{"compound": "reaction MoO2(acac)* → MoO(acac)* + O* on Mo(110)", "system": "acac: acetylacetonate", "method": "r²SCAN+rVV10//rev-vdW-DF2", "remark": "this method puts whole depositions too far uphill", "ΔE_rxn (species adsorbed separately) [eV]": -0.95}
{"compound": "*Si(CH₃)(OC(CH₃)(CHC(CH₃)(O))) → *SiOC(CH₃)(CHC(CH₃)(O)) + *CH₃ step on nickel (111)", "method": "rev-vdW-DF2", "remark": "not checked against measurements", "ΔE_rxn (species adsorbed separately) [eV]": 0.61}